Calculated properties

When W₂GdTlO₈ (C2/c, no. 15) is calculated with r²SCAN+U (remark: the magnetic order is undecided), the net spin moment is 0.0 μ_B/atom.

We ran r²SCAN+rVV10 on WRu3 (P-6m2) and found that its D_calc is 14.43 g/cm3, its energy relative to the most stable decomposition products is 132 meV/atom, its cohesive energy is 7.04 eV per atom and its total DOS at the Fermi energy is 0.96 per eV per atom.